Simulation summary

compound  case  theory  remark  result
O vacancy with added 2 F near the interface of amorphous SiO$_2$ on amorphous InGaZnO$_4$ (model 2)  1.3 Å into the amorphous InGaZnO4 from interface 2  hybrid DFT (HSE06)  one site in one model; a lower structure may be missing; not checked against measurements  defect passivation energy, F$_2$ molecule reference, mid-gap Fermi level of amorphous InGaZnO$_4$ (negative = energy released) -5.08 eV; reaction energy of defect + 2 HF → passivated defect + H$_2$ (negative if exothermic), Fermi level at mid-gap of amorphous InGaZnO$_4$ 0.73 eV
substitutional W on an Ga site with added F near the amorphous Al$_2$O$_3$/amorphous InGaZnO$_4$ interface  2.4 Å into the amorphous InGaZnO4 from interface 1  hybrid DFT (HSE06)  one site in one model; includes a wider rearrangement of the stack; not checked against measurements  defect passivation energy, F$_2$ molecule reference, mid-gap Fermi level of amorphous InGaZnO$_4$ (negative = energy released) -3.11 eV; DFT reaction energy of HF passivation with 1/2 H$_2$ by-product, E$_F$ at mid-gap in amorphous InGaZnO$_4$ (negative values exothermic) -0.20 eV
Si dangling bond (backed by two Si and one O) with added F near the interface of SiO2 on Si(001) (model 3)  0.8 Å into the Si from interface 2  DFT (r2SCAN)  one site in one model; the site was built around H, so may be tight; a lower structure may be missing; not checked against measurements  ΔE$_{rxn}$ for passivation (ref. molecular F$_2$, E$_F$ at Si midgap, neg. = exothermic) -4.99 eV; energy change on passivation by HF, giving off 1/2 H$_2$, with the Fermi level at the centre of the silicon band gap (negative if energy is released) -2.17 eV